First-principles data

Q: What does PBEsol+DMFT give for Mn2CoAl2B2 (Cmmm)?
A: The largest lasting moment of a d shell in the paramagnet is 0.428 μB, the largest instantaneous moment of a d shell is 1.872 μB and the mass enhancement of the quasiparticles is 1.620.

Task: estimate the SCAN+rVV10 result for neutral He at an interstitial site in WCr4Al (F-43m) (supercell size: 24 atoms, reference: pure elements) (remark: doubtful: it includes the strain energy of another functional's geometry).
Answer: formation energy 4.99 eV

Q: What does PBE0 give for RuFeTe4 (P2/m)?
A: The computed widest gap near the Fermi level is 1.913 eV and the computed gap between filled and empty levels is 1.913 eV.

Task: estimate the HISS result for the (11-20) surface of LiSnBr3 (R3c) (slab thickness = 7.2 Å).
Answer: computed smallest direct gap 4.078 eV

Q: What does MS0 give for a neutral Si monovacancy in PtGaSi (P4/nmm) (24 atoms per supercell)?
A: The density of states within about 0.4 eV of the Fermi level is 0.384 states/eV per atom.

Q: What does DFT (r2SCAN) give for the (1 1 0) surface of ordered LaP0.5As0.5 (P4/mmm) (slab thickness = 6.0 Å)?
A: The surface energy is 0.63 J/m2.

Q: What does EAM (force field) give for Co5Cu7 (Cmmm)?
A: The volume is 11.5 Å³/atom.

Task: estimate the r2SCAN-L result for a neutral Ta monovacancy (site 2 of 3) in Ta4NbVN6 (P-6) (supercell size: 36 atoms, reference: pure elements) (remark: doubtful: it includes the strain energy of another functional's geometry).
Answer: formation energy 4.70 eV